## Li2AgSbS4 (I-42m)
optPBE-vdW results
volume: 22.9 Å³ per atom